First-principles data

When Ru₄TiSi₂Ge (space group Pmmm) is calculated with mBEEF, the energy of mixing from TiRu4Si3 and TiRu4Ge3 in the Pmmm structure is 15.34 meV/atom.